Simulation summary

wurtzite beryllium telluride, biaxially strained by -1.5% in the (0001) plane; GW (G₀W₀@PBEsol); computed band gap: 2.91 eV; vs experiment: unstrained BeTe (F-43m): band gap = 2.8 eV (indirect)